{"compound": "an O vacancy near the interface of amorphous Al2O3 on amorphous SiO2", "system": "1.2 Å into the amorphous Al2O3 from interface 1", "method": "HISS", "remark": "one site in one model; a nearby site is lower; a lower state of another sort isn't counted; includes a wider rearrangement of the stack; a lower structure may be missing; the same calculation in HSE06 missed its lab check", "defect level (+2/0) above E_V of a-Al₂O₃ [eV]": 4.29}